TASK predicts that KAu2PSe4 (space group I222) has a calculated band gap of 1.9 eV.
HSE06 hybrid DFT predicts that the (101̄0) surface of Hf₆GaP₂ (space group P6̄2m, No. 189) (slab thickness = 18.5 Å) has a calculated band gap of 0.0 eV.
HSE06 hybrid DFT gives AgAuO₃ (space group Cc, No. 9) a calculated band gap of 2.0 eV.
M05 predicts that V₂Se₃SN₆Cl₄ (space group P1, No. 1) has a calculated band gap of 2.3 eV.
HSE06 hybrid DFT gives a (112̄0) slab of CaLaPd₄Ga₂ (thickness ~9 Å, Mg replacing the outermost Ca atoms) a calculated band gap of 0.0 eV.
HSE06 hybrid DFT predicts that the (110) surface of YScRuAg (space group P4mm, No. 99) (slab thickness = 9.3 Å) has a calculated band gap of 0.0 eV.
HSE06 hybrid DFT predicts that K₂PdTe₂ (space group Cmc2₁, No. 36) has a calculated band gap of 1.6 eV.
DD-RSH-CAM predicts that Ga₂Te₃Se₂ (space group C2/m, No. 12) has a calculated band gap of 1.3 eV.
As measured, bulk Ag2Se (P212121) has a band gap of 0.07 eV (approximate). HISS predicts that the (001) surface of silver(I) selenide (space group Pnma, No. 62) (slab thickness = 13.8 Å) has a calculated band gap of 0.6 eV.
HSE06 hybrid DFT gives the (010) surface of Pt7Cu4 (space group P-1) (13.8 Å film) a calculated band gap of 0.0 eV.
HISS predicts that MgAg2GeS4 (space group I-4) has a calculated band gap of 3.0 eV.
HISS gives the (111) surface of Co₈N (space group Fm3̄m, No. 225) (slab thickness = 12.3 Å) a calculated band gap of 0.0 eV.
HSE06+D3 gives silicon ditelluride (space group Ibam, No. 72) a calculated band gap of 1.1 eV.
DFT (PBEsol) predicts that the (100) surface of cesium tetrafluoroarsenate(III) (space group C2, No. 5) (slab thickness = 11.4 Å) has a calculated band gap of 4.7 eV.
r2SCAN meta-GGA predicts that CuMnNiGeO6 (space group R3) (remark: not the ground state; doubtful) has a calculated band gap of 0.0 eV.
HSE06 hybrid DFT predicts that the (101̄0) surface of GdPt₂In (space group P6₃/mmc, No. 194) (slab thickness = 3.9 Å) has a calculated band gap of 0.0 eV.
HSE06 hybrid DFT predicts that ordered Rb₀.₈K₀.₂H (space group R3̄m, No. 166) has a calculated band gap of 4.0 eV.
HISS gives InSbTe2 (space group P21/m) a calculated band gap of 0.0 eV.
HSE06+D3 gives a sheet of TeAsI (space group P21/m) (4 layers) a calculated band gap of 1.4 eV.
HSE06 hybrid DFT gives AgMnSe₂ (space group R3m, No. 160) (remark: not the ground state) a calculated band gap of 0.0 eV.
HSE06 hybrid DFT gives the (010) surface of YbTaO4 (space group P2/c) (10.7 Å film) (remark: 4f levels left out) a calculated band gap of 5.8 eV.
HISS+SOC predicts that WNiAl (space group Cmmm, No. 65) has a calculated band gap of 0.0 eV.
HSE12 gives a (010) slab of magnesium telluride (thickness ~14 Å, Se replacing the outermost Te atoms) a calculated band gap of 3.1 eV.
DFT (PBEsol) gives a (11-20) film of YHf2N3 (about 10 Å thick (on the ordered crystal's own axes), with Sc for the outermost Y) a calculated band gap of 0.0 eV.
HSE03 gives NaSi₆ (space group Cmcm, No. 63) a calculated band gap of 0.0 eV.
HSE06+D3(BJ) gives NbMo₄SSe₉ (space group Cm, No. 8) a calculated band gap of 0.0 eV.
HSE06 hybrid DFT predicts that K₂PbSn₂Se₄ (space group C2/m, No. 12) has a calculated band gap of 1.1 eV.
HISS predicts that the (100) surface of Mg₄AgCu (space group I422, No. 97) (slab thickness = 16.2 Å) has a calculated band gap of 0.0 eV.
DFT (PBEsol) predicts that the (110) surface of InSn₃Se₄ (space group P4/mmm, No. 123) (slab thickness = 8.9 Å) has a calculated band gap of 0.0 eV.
HSE06 hybrid DFT gives the (010) surface of FeCo5 (space group Cmmm) (21.0 Å film) a calculated band gap of 0.0 eV.
r2SCAN meta-GGA predicts that the (100) surface of YAgSSe (space group P2₁, No. 4) (slab thickness = 12.5 Å) has a calculated band gap of 2.0 eV.
sX-LDA gives the (112̄0) surface of CsRbAuCl (space group R3m, No. 160) (slab thickness = 14.4 Å) a calculated band gap of 2.4 eV.